{"formula": "c-In2O3", "case": "(F_O + N_O) complex, charge +1, spin 1/2, about C1 symmetry, nucleus: In with 5 O at 2.09 to 2.21 Å and 1 N at 2.54 Å, 2.54 Å from the atom with the most spin", "xc": "r2SCAN on HSE06 geometries", "remark": "the isotropic part lacks core polarization", "isotropic part of the ¹¹⁵In hyperfine interaction [MHz]": -229, "¹¹⁵In dipolar hyperfine coupling T (A∥ = A_iso + 2T) [MHz]": 11.1}